First-principles data

tetragonal AgCd2GaO4 (space group I-42m) by r²SCAN => root-mean-square displacement of silver along the c axis at 298 K 0.283 Å, 298 K rms displacement ⟨u_⊥c²⟩^(1/2) of silver atoms 0.145 Å, root-mean-square displacement of cadmium along the c axis at 298 K 0.145 Å, 298 K rms displacement ⟨u_⊥c²⟩^(1/2) of cadmium atoms 0.115 Å, root-mean-square displacement of gallium along the c axis at 298 K 0.111 Å, 298 K rms displacement ⟨u_⊥c²⟩^(1/2) of gallium atoms 0.101 Å
monoclinic MnInVF6 (space group C2) by r2SCAN+U => rms displacement of Mn along the a axis at 298 K 0.126 Å, root mean square displacement (RMSD) of Mn along the crystallographic b axis at 298 K 0.124 Å, root-mean-square displacement of manganese along the c axis at 298 K 0.184 Å, rms displacement of In along the a axis at 298 K 0.195 Å, root mean square displacement (RMSD) of In along the crystallographic b axis at 298 K 0.184 Å, root-mean-square displacement of indium along the c axis at 298 K 0.187 Å
Cu2ZnSnSe2S2 (space group Fmm2) by r²SCAN => rms displacement of Sn along the a axis at 298 K 0.096 Å, root mean square displacement (RMSD) of Sn along the crystallographic b axis at 298 K 0.094 Å, root-mean-square displacement of tin along the c axis at 298 K 0.094 Å, rms displacement of Se along the a axis at 298 K 0.106 Å, root mean square displacement (RMSD) of Se along the crystallographic b axis at 298 K 0.095 Å, root-mean-square displacement of selenium along the c axis at 298 K 0.095 Å
orthorhombic BaAu2SnS4 (space group C2221) by r2SCAN+rVV10 => rms displacement of Sn along the a axis at 298 K 0.096 Å, root mean square displacement (RMSD) of Sn along the crystallographic b axis at 298 K 0.121 Å, root-mean-square displacement of tin along the c axis at 298 K 0.123 Å, rms displacement of S along the a axis at 298 K 0.113 Å, root mean square displacement (RMSD) of S along the crystallographic b axis at 298 K 0.129 Å, root-mean-square displacement of sulfur along the c axis at 298 K 0.126 Å
Mg3HgSe4 (space group Pmn21) by r2SCAN+rVV10 => rms displacement of Se along the a axis at 298 K 0.123 Å, root mean square displacement (RMSD) of Se along the crystallographic b axis at 298 K 0.123 Å, root-mean-square displacement of selenium along the c axis at 298 K 0.123 Å
rhombohedral HfP2Se6 (space group R3) by r2SCAN+rVV10 => root-mean-square displacement of hafnium along the c axis at 298 K 0.124 Å, 298 K rms displacement ⟨u_⊥c²⟩^(1/2) of hafnium atoms 0.096 Å, root-mean-square displacement of phosphorus along the c axis at 298 K 0.109 Å, 298 K rms displacement ⟨u_⊥c²⟩^(1/2) of phosphorus atoms 0.099 Å, root-mean-square displacement of selenium along the c axis at 298 K 0.127 Å, 298 K rms displacement ⟨u_⊥c²⟩^(1/2) of selenium atoms 0.116 Å
rhombohedral BiI3 (space group R-3) by r2SCAN+rVV10 => 298 K rms displacement ⟨u_⊥c²⟩^(1/2) of bismuth atoms 0.143 Å, 298 K rms displacement ⟨u_⊥c²⟩^(1/2) of iodine atoms 0.166 Å
orthorhombic NaAlP2S6 (space group Fdd2) by r²SCAN => rms displacement of P along the a axis at 298 K 0.118 Å, root mean square displacement (RMSD) of P along the crystallographic b axis at 298 K 0.104 Å, root-mean-square displacement of phosphorus along the c axis at 298 K 0.095 Å, rms displacement of S along the a axis at 298 K 0.132 Å, root mean square displacement (RMSD) of S along the crystallographic b axis at 298 K 0.120 Å, root-mean-square displacement of sulfur along the c axis at 298 K 0.114 Å
tetragonal SrZn2WN4 (space group I-42m) by r²SCAN => root-mean-square displacement of nitrogen along the c axis at 298 K 0.098 Å, 298 K rms displacement ⟨u_⊥c²⟩^(1/2) of nitrogen atoms 0.080 Å
triclinic Ti2O(PO4)2 (space group P-1) by r²SCAN => rms displacement of O along the a axis at 298 K 0.109 Å, root mean square displacement (RMSD) of O along the crystallographic b axis at 298 K 0.118 Å, root-mean-square displacement of oxygen along the c axis at 298 K 0.112 Å
monoclinic PbCo2(HPO3)3 (space group Cm) by r2SCAN+U => rms displacement of H along the a axis at 298 K 0.171 Å, root mean square displacement (RMSD) of H along the crystallographic b axis at 298 K 0.172 Å, root-mean-square displacement of hydrogen along the c axis at 298 K 0.126 Å, rms displacement of P along the a axis at 298 K 0.077 Å, root mean square displacement (RMSD) of P along the crystallographic b axis at 298 K 0.076 Å, root-mean-square displacement of phosphorus along the c axis at 298 K 0.088 Å
tetragonal AgBiCu2F8 (space group I422) by r²SCAN => root-mean-square displacement of fluorine along the c axis at 298 K 0.156 Å, 298 K rms displacement ⟨u_⊥c²⟩^(1/2) of fluorine atoms 0.140 Å